Computed values

r²SCAN+rVV10 predicts that Cmc21 Si2N2O(010) on Im-3m Nb(100) (remark: an idealized interface; this method failed its lab check) has an inverse interface capacitance with frozen ions of -1.4 m²/F and an added equivalent oxide thickness with frozen ions of -0.5 Å.

r²SCAN+rVV10 predicts that CaZrO3 (010)/WN (10-12) (remark: an idealized interface; this method failed its lab check) has an inverse interface capacitance with frozen ions of -2.0 m²/F and an added equivalent oxide thickness with frozen ions of -0.7 Å.